Relaxed structures from a DFT study of C on O's site next to Sn on In's site in In2O3 (Ia-3)

They can include metastable forms, forms that only their symmetry keeps from distorting, and reference structures, such as a clean host or a free molecule. Many lattices were held, and may come from another functional. Learned potentials proposed many of the starting structures, and made any amorphous part.

A supercell with the defect (1 C, 31 In, 47 O and 1 Sn atoms, net moment 1 μB), relaxed in r2SCAN:
80
Lattice="0 10.157 0 0 0 -10.157 -10.157 0 0" pbc="T T T"
In -7.607 2.875 -10.148
In -5.091 10.154 -10.149
O -6.476 1.348 -9.157
O -3.663 3.731 -9.175
O -8.739 6.439 -9.184
O -1.38 8.816 -9.213
O -0.91 1.386 -8.835
O -9.191 3.662 -8.819
O -4.118 6.503 -8.815
O -6.09 8.728 -8.805
O -8.869 9.261 -8.801
O -3.711 0.964 -8.727
O -6.422 4.114 -8.729
O -1.35 6.056 -8.733
In -0.004 7.606 -7.963
In -5.069 2.54 -7.949
In -7.275 0.012 -7.622
In -7.96 5.08 -7.617
In -2.887 5.079 -7.616
In -2.184 10.155 -7.615
In -10.148 2.543 -7.272
In -5.086 7.615 -7.273
O -8.813 0.96 -6.513
O -1.338 4.108 -6.516
O -6.42 6.046 -6.5
O -3.736 9.182 -6.512
O -6.041 1.426 -6.414
O -4.107 3.655 -6.412
O -9.184 6.509 -6.418
O -0.957 8.739 -6.445
O -1.415 1.345 -6.056
O -8.726 3.737 -6.051
O -6.509 8.82 -6.05
O -3.657 6.42 -6.047
In -10.144 0.006 -5.073
In -7.602 2.195 -5.083
In -2.533 2.88 -5.069
In -5.076 5.078 -5.075
In 0.001 5.078 -5.083
In -7.611 7.272 -5.071
In -2.534 7.958 -5.092
In -5.074 10.155 -5.08
O -3.666 1.341 -4.122
O -6.503 3.741 -4.114
O -1.43 6.411 -4.122
O -8.716 8.815 -4.094
O -6.401 0.963 -3.654
O -9.139 1.432 -3.748
O -0.961 3.675 -3.749
O -3.738 4.11 -3.652
O -8.816 6.044 -3.65
O -6.046 6.5 -3.736
O -4.103 8.731 -3.728
O -1.324 9.157 -3.711
In -5.079 2.541 -2.886
In -0.005 7.618 -2.898
In -7.939 0.006 -2.544
In -7.286 5.062 -2.54
In -2.197 5.083 -2.545
In -2.902 10.138 -2.536
In -0.026 2.525 -2.207
In -5.084 7.605 -2.191
C -1.257 0.872 -1.489
O -8.838 4.065 -1.432
O -3.742 6.037 -1.427
O -6.427 9.171 -1.427
O -4.173 1.445 -1.31
O -6.06 3.658 -1.343
O -0.962 6.515 -1.346
O -9.199 8.717 -1.319
O -6.517 6.4 -0.969
O -8.629 1.246 -0.879
O -1.482 3.793 -0.932
O -3.709 8.782 -0.933
In -2.566 2.207 -0.015
In -5.08 5.072 -0.002
In -0.009 5.076 -0.004
In -2.545 7.269 -0.008
In -7.61 7.951 -0.014
Sn -0.001 10.136 -0.039

A supercell with the defect (1 C, 31 In, 47 O and 1 Sn atoms, net moment 1 μB), relaxed in HSE06:
80
Lattice="0 10.157 0 0 0 -10.157 -10.157 0 0" pbc="T T T"
In -7.607 2.873 -10.147
In -5.09 10.156 -10.149
O -6.467 1.348 -9.152
O -3.668 3.736 -9.166
O -8.742 6.44 -9.179
O -1.375 8.817 -9.212
O -0.912 1.384 -8.838
O -9.185 3.667 -8.819
O -4.114 6.503 -8.815
O -6.094 8.73 -8.806
O -8.869 9.263 -8.807
O -3.709 0.971 -8.723
O -6.423 4.109 -8.728
O -1.351 6.061 -8.735
In -0.004 7.605 -7.964
In -5.069 2.541 -7.945
In -7.274 0.015 -7.622
In -7.959 5.081 -7.616
In -2.885 5.079 -7.614
In -2.182 10.155 -7.615
In -10.145 2.542 -7.276
In -5.086 7.615 -7.275
O -8.811 0.965 -6.514
O -1.337 4.101 -6.518
O -6.419 6.051 -6.498
O -0.96 8.739 -6.451
O -3.736 9.176 -6.511
O -6.046 1.426 -6.411
O -4.101 3.657 -6.409
O -9.179 6.509 -6.418
O -1.411 1.344 -6.061
O -8.727 3.737 -6.056
O -3.658 6.419 -6.053
O -6.507 8.821 -6.056
In -10.141 0.003 -5.075
In -7.602 2.198 -5.081
In -2.534 2.876 -5.069
In -5.076 5.077 -5.073
In -0.001 5.077 -5.084
In -7.611 7.275 -5.07
In -2.532 7.955 -5.094
In -5.071 10.156 -5.079
O -3.667 1.341 -4.116
O -6.503 3.742 -4.105
O -1.432 6.406 -4.117
O -8.713 8.816 -4.088
O -0.97 3.677 -3.751
O -6.399 0.969 -3.654
O -9.134 1.429 -3.75
O -3.742 4.104 -3.652
O -8.819 6.049 -3.652
O -6.052 6.499 -3.736
O -4.095 8.734 -3.726
O -1.319 9.146 -3.725
In -5.08 2.54 -2.881
In -0.008 7.617 -2.897
In -7.937 0.007 -2.542
In -7.291 5.062 -2.539
In -2.204 5.082 -2.544
In -2.895 10.136 -2.536
In -0.03 2.524 -2.213
In -5.086 7.606 -2.193
C -1.248 0.866 -1.493
O -8.845 4.059 -1.433
O -3.747 6.043 -1.425
O -6.427 9.166 -1.426
O -4.165 1.449 -1.305
O -6.067 3.661 -1.34
O -0.972 6.513 -1.347
O -9.195 8.715 -1.318
O -6.521 6.399 -0.974
O -8.624 1.243 -0.875
O -1.488 3.791 -0.935
O -3.715 8.782 -0.936
In -2.57 2.212 -0.008
In -5.083 5.074 0
In -0.013 5.074 -0.005
In -2.547 7.271 -0.009
In -7.61 7.95 -0.015
Sn -10.155 10.135 -0.039

A supercell with the defect (1 C, 31 In, 47 O and 1 Sn atoms, net moment 1 μB), relaxed in PBEsol:
80
Lattice="0 10.157 0 0 0 -10.157 -10.157 0 0" pbc="T T T"
In -7.607 2.876 -10.149
In -5.092 10.153 -10.148
O -6.475 1.347 -9.158
O -3.663 3.727 -9.176
O -8.74 6.438 -9.182
O -1.385 8.813 -9.206
O -0.911 1.386 -8.828
O -9.186 3.665 -8.818
O -4.116 6.497 -8.815
O -6.091 8.728 -8.806
O -8.868 9.257 -8.801
O -3.713 0.965 -8.727
O -6.42 4.11 -8.73
O -1.35 6.057 -8.735
In -5.067 2.538 -7.951
In -0.005 7.606 -7.962
In -7.274 0.012 -7.623
In -2.183 -0.001 -7.612
In -7.96 5.08 -7.618
In -2.887 5.077 -7.617
In -10.146 2.544 -7.271
In -5.086 7.613 -7.274
O -8.811 0.964 -6.512
O -1.338 4.105 -6.514
O -6.42 6.047 -6.498
O -3.736 9.179 -6.51
O -6.042 1.423 -6.415
O -4.102 3.657 -6.413
O -9.181 6.507 -6.419
O -0.958 8.742 -6.441
O -1.411 1.346 -6.056
O -8.726 3.737 -6.053
O -3.658 6.42 -6.05
O -6.507 8.819 -6.054
In -10.141 0.007 -5.072
In -7.601 2.195 -5.084
In -2.532 2.881 -5.068
In -10.156 5.078 -5.085
In -5.075 5.078 -5.075
In -7.61 7.273 -5.071
In -2.533 7.959 -5.093
In -5.072 10.155 -5.08
O -3.665 1.341 -4.117
O -6.501 3.74 -4.112
O -1.429 6.414 -4.121
O -8.715 8.815 -4.092
O -6.401 0.965 -3.658
O -9.138 1.432 -3.746
O -0.963 3.68 -3.747
O -3.738 4.108 -3.655
O -8.816 6.047 -3.654
O -6.048 6.498 -3.736
O -4.098 8.733 -3.727
O -1.321 9.16 -3.708
In -5.08 2.541 -2.888
In -0.004 7.617 -2.9
In -7.94 0.007 -2.543
In -7.287 5.062 -2.541
In -2.198 5.085 -2.545
In -2.901 10.138 -2.533
In -0.03 2.524 -2.205
In -5.086 7.605 -2.191
C -1.271 0.888 -1.478
O -8.839 4.064 -1.431
O -3.744 6.039 -1.426
O -6.427 9.169 -1.425
O -4.176 1.442 -1.313
O -6.064 3.66 -1.344
O -0.966 6.515 -1.347
O -9.195 8.716 -1.323
O -6.517 6.399 -0.972
O -8.635 1.25 -0.883
O -1.48 3.797 -0.934
O -3.709 8.783 -0.935
In -2.564 2.203 -0.018
In -5.08 5.069 -0.003
In -0.008 5.077 -0.004
In -2.547 7.266 -0.008
In -7.61 7.951 -0.014
Sn -0.008 10.133 -0.042

A supercell with the defect (1 C, 31 In, 47 O and 1 Sn atoms, net moment 1 μB), relaxed in RPBE:
80
Lattice="0 10.157 0 0 0 -10.157 -10.157 0 0" pbc="T T T"
In -7.607 2.878 -10.148
In -5.093 10.152 -10.146
O -6.486 1.343 -9.16
O -3.649 3.73 -9.179
O -8.728 6.433 -9.186
O -1.396 8.82 -9.212
O -0.908 1.399 -8.839
O -9.19 3.655 -8.824
O -4.12 6.508 -8.822
O -6.088 8.717 -8.81
O -8.876 9.263 -8.791
O -3.718 0.958 -8.718
O -6.412 4.114 -8.719
O -1.342 6.054 -8.724
In -5.065 2.537 -7.952
In -0.001 7.61 -7.964
In -7.276 0.011 -7.622
In -7.959 5.081 -7.618
In -2.887 5.077 -7.618
In -2.181 10.155 -7.614
In -10.146 2.545 -7.271
In -5.085 7.613 -7.273
O -8.818 0.96 -6.521
O -1.331 4.11 -6.525
O -6.413 6.042 -6.509
O -3.742 9.183 -6.522
O -6.037 1.432 -6.41
O -4.105 3.645 -6.406
O -9.184 6.521 -6.414
O -0.953 8.733 -6.434
O -1.422 1.341 -6.053
O -8.715 3.743 -6.049
O -3.646 6.415 -6.047
O -6.519 8.825 -6.05
In -10.143 0.01 -5.07
In -7.601 2.194 -5.084
In -2.531 2.882 -5.067
In -10.155 5.079 -5.086
In -5.074 5.077 -5.075
In -7.61 7.272 -5.07
In -2.534 7.962 -5.093
In -5.072 10.153 -5.08
O -3.654 1.334 -4.121
O -6.511 3.746 -4.117
O -1.439 6.409 -4.127
O -8.708 8.822 -4.097
O -0.956 3.668 -3.752
O -9.143 1.445 -3.749
O -6.045 6.507 -3.741
O -4.104 8.72 -3.733
O -1.321 9.167 -3.695
O -6.396 0.96 -3.647
O -3.743 4.112 -3.643
O -8.823 6.043 -3.643
In -5.079 2.541 -2.889
In -0.006 7.619 -2.902
In -7.943 0.008 -2.543
In -7.287 5.061 -2.54
In -2.193 5.084 -2.546
In -2.905 10.138 -2.529
In -0.032 2.521 -2.199
In -5.085 7.603 -2.19
C -1.268 0.881 -1.487
O -8.843 4.067 -1.441
O -3.747 6.034 -1.437
O -6.422 9.172 -1.436
O -4.181 1.451 -1.306
O -6.059 3.648 -1.34
O -0.96 6.525 -1.342
O -9.202 8.706 -1.317
O -6.527 6.392 -0.967
O -8.627 1.243 -0.876
O -1.489 3.8 -0.928
O -3.7 8.787 -0.931
In -2.56 2.196 -0.021
In -5.077 5.067 -0.004
In -0.005 5.078 -0.005
In -2.545 7.264 -0.008
In -7.61 7.952 -0.015
Sn -0.011 10.135 -0.046
